Calculated properties

According to r2SCAN meta-GGA, a Bi_{La} center in rhombohedral lanthanum aluminate (remark: this charge state isn't settled) has a nearest-neighbour Bi–O distance, charge state -2 of 2.52 Å and a Bi dopant offset from the lattice site at q = -2 of 0.07 Å.

According to DD-RSH-CAM, a Bi_{Ba} center in rhombohedral barium titanate (space group R3m, no. 160) has a nearest-neighbour Bi–O distance, charge state +1 of 2.23 Å, a Bi dopant offset from the lattice site at q = +1 of 0.62 Å, a nearest-neighbour Bi–O distance, charge state 0 of 2.23 Å and a Bi dopant offset from the lattice site at q = 0 of 0.63 Å.